Simulation summary

Within HISS+SOC, Al<sub>4</sub>Ni<sub>2</sub>RhIr (R-3m) is found to have a volume of 12.5 Å³/atom.